## Y₄TaN₅ (space group I4)
PET-OMat-S (machine-learned potential) results
ΔE_f: -1.6 eV/atom

## BaIrGeO₆ (space group P312)
MACE-MPA-0 (machine-learned potential) results
remark: not the ground state
ΔE_f: -1.7 eV/atom

## BiSb₃Se₂Te₄ (space group Pm)
TM results
remark: doubtful: it includes the strain energy of another functional's geometry
ΔE_f: -0.2 eV/atom

## GdY2Zn6Al6 (space group Fmmm)
HSE06 results
ΔE_f: -0.4 eV/atom

## Bi₂SSeTe (space group P2₁/m)
r2SCAN+D3(BJ) results
ΔE_f: -0.4 eV/atom

## La₄AuZn₂Al (space group C2/m)
r2SCAN+SOC results
remark: doubtful: it includes the strain energy of another functional's geometry
ΔE_f: -0.5 eV/atom

## MgLaSn (space group P4/nmm)
LDA results
remark: doubtful: it includes the strain energy of another functional's geometry
ΔE_f: -0.6 eV/atom

## BaSr3Pd2Ag6Ga8 (space group Fmm2)
PET-MAD-S 1.6 (machine-learned potential) results
ΔE_f: -0.4 eV/atom

## V₈Sn (space group I4/mmm)
r2SCAN results
ΔE_f: 0.0 eV/atom

## Pt₄Si (space group P4/nmm)
HSE06 results
remark: doubtful: it includes the strain energy of another functional's geometry
ΔE_f: -0.6 eV/atom

## TiNbGe (space group P4/nmm)
r2SCAN results
ΔE_f: -0.6 eV/atom

## InGaSe2 (space group Pmm2), sheet, 1 layer
r2SCAN+D3(BJ) results
ΔE_f: -0.6 eV/atom

## Sr₂TaTiNi₂As₄ (space group C222)
MACE-MPA-0 (machine-learned potential) results
ΔE_f: -0.8 eV/atom

## Zr₄AsSe₃S₂ (space group C2/m)
PBEsol results
ΔE_f: -1.4 eV/atom

## Hf₄Zr₂S₃ (space group P1̄)
AM05 results
remark: doubtful: it includes the strain energy of another functional's geometry
ΔE_f: -1.0 eV/atom

## CdIn₄P₄Se (space group R3m)
PBEsol results
ΔE_f: -0.3 eV/atom

## BaAuSn (space group P6₃/mmc)
OFR2 results
remark: doubtful: it includes the strain energy of another functional's geometry
ΔE_f: -0.7 eV/atom

## Ta₄Mo (space group R3̄m)
PET-MAD-S 1.6 (machine-learned potential) results
ΔE_f: -0.1 eV/atom

## ZnP2 (space group Pna21)
HSE06 results
ΔE_f: -0.3 eV/atom
measured: ZnP2 (phase not stated): formation enthalpy -101.7 kJ/mol (298 K, relative to white phosphorus)

## Bi₈O₈Te₃S (space group P4/mmm)
r2SCAN results
ΔE_f: -1.0 eV/atom

## Ag₉Cu (space group P4/m)
r2SCAN results
ΔE_f: 0.0 eV/atom

## Ca2LaYGa4SiGe3 (space group Cm)
HSE06 results
ΔE_f: -0.6 eV/atom

## Hf2SnGeO8 (space group I-4m2)
HSE06 results
ΔE_f: -2.6 eV/atom

## Cs₂ZnCl₄F (space group P4/mmm)
r2SCAN results
ΔE_f: -1.7 eV/atom

## TiNbTa8Mo2 (space group P-1)
PET-OMat-S (machine-learned potential) results
ΔE_f: 0.0 eV/atom

## Cs₃RbCa₂H₈ (space group Amm2)
r2SCAN results
ΔE_f: -0.4 eV/atom

## TaRh (space group Pmma)
r2SCAN results
ΔE_f: -0.5 eV/atom

## Ti₆CSb₂ (space group Fm3̄m)
SOGGA results
remark: doubtful: it includes the strain energy of another functional's geometry
ΔE_f: -0.6 eV/atom

## Co6HfGe4 (space group P-6m2)
rMS-RPBEl results
remark: doubtful: it includes the strain energy of another functional's geometry
ΔE_f: -0.3 eV/atom

## Pb5STe2Se2 (space group Imm2)
r2SCAN results
ΔE_f: -0.6 eV/atom

## K₂BC₃N₃ (space group Fdd2)
r2SCAN results
ΔE_f: -0.3 eV/atom

## BaSrAg₂Zn₂ (space group P3̄m1)
PBEsol results
ΔE_f: -0.2 eV/atom